Computed values

Crystal & Symmetry & System & Functional & Remark & Result \\
\hline
triclinic Co$_{7}$Al$_{12}$ & P$\bar{1}$, triclinic & - & DFT-HSE06 & - & D(E) averaged from about 0.4 eV below to about 0.4 eV above E$_{F}$ 0.297 states/eV per atom \\
monoclinic Sr$_{3}$CaRh$_{8}$ & Cm, monoclinic & neutral vacant Rh site (Va$_{Rh}$) (site 2 of 4), periodic cell with 36 atoms & DFT-PBEsol & doubtful: the average over energy may be far from the value at the Fermi level itself, and can even change the other way & D(E) averaged from about 0.4 eV below to about 0.4 eV above E$_{F}$ 1.105 states/eV per atom \\
orthorhombic Zr$_{4}$CO & Pnc2, orthorhombic & - & DFT-PBEsol & - & D(E) averaged from about 0.4 eV below to about 0.4 eV above E$_{F}$ 0.746 states/eV per atom \\
tetragonal Pd$_{7}$SnP$_{2}$Te$_{2}$ & I4/mmm, tetragonal & - & AM05 & - & D(E) averaged from about 0.4 eV below to about 0.4 eV above E$_{F}$ 0.395 states/eV per atom \\
cubic NbCo$_{4}$Al & F$\bar{4}$3m, cubic & substitutional vanadium impurity at the Nb site, site fraction 1/4 & DFT (LDA) & - & D(E) averaged from about 0.4 eV below to about 0.4 eV above E$_{F}$ 1.221 states/eV per atom; total magnetization of the cell 0.000 Bohr magnetons; largest on-site spin moment 0.000 Bohr magnetons \\
rhombohedral Zr$_{3}$ON & R3c, rhombohedral & - & MS1 & - & D(E) averaged from about 0.4 eV below to about 0.4 eV above E$_{F}$ 0.421 states/eV per atom \\
NdFe4P12 & Im-3, cubic & - & SOGGA11 & - & D(E) averaged from about 0.4 eV below to about 0.4 eV above E$_{F}$ 0.923 states/eV per atom; spin polarisation near the Fermi level 28.15 %; largest on-site spin moment 2.888 Bohr magnetons \\
rhombohedral ScHf$_{2}$Fe$_{9}$ & R$\bar{3}$m, rhombohedral & neutral Hf-on-Fe antisite (Hf$_{Fe}$) (site 2 of 3), periodic cell with 36 atoms & DFT-PBEsol & doubtful: it relaxed to a cell whose proportions differ from the given one's by over 8% & D(E) averaged from about 0.4 eV below to about 0.4 eV above E$_{F}$ 1.034 states/eV per atom; spin polarisation near the Fermi level -7.59 %; total magnetization of the cell 34.67 Bohr magnetons; largest on-site spin moment 1.745 Bohr magnetons \\
Sn4SiGe3 & P3m1 & - & DFT-PBEsol & - & D(E) averaged from about 0.4 eV below to about 0.4 eV above E$_{F}$ 0.072 states/eV per atom; mixing energy relative to SnGe and SnSi in the P63/mmc structure 3.099 meV per atom \\
La3Ir & Pnma & - & mBEEF & - & D(E) averaged from about 0.4 eV below to about 0.4 eV above E$_{F}$ 1.133 states/eV per atom \\
orthorhombic Mn$_{2}$FePt$_{4}$Ni$_{4}$ & Immm, orthorhombic & - & DFT-PBEsol & - & D(E) averaged from about 0.4 eV below to about 0.4 eV above E$_{F}$ 1.298 states/eV per atom; spin polarisation near the Fermi level 4.57 %; largest on-site spin moment 3.167 Bohr magnetons; mixing energy relative to Fe$_{3}$Pt$_{4}$Ni$_{4}$ and Mn$_{3}$Pt$_{4}$Ni$_{4}$ in the Immm structure 5.399 meV per atom \\
tetragonal LaZrGe & P4/nmm, tetragonal & neutral vacant Zr site (Va$_{Zr}$), periodic cell with 24 atoms & DFT-r2SCAN & - & D(E) averaged from about 0.4 eV below to about 0.4 eV above E$_{F}$ 1.083 states/eV per atom \\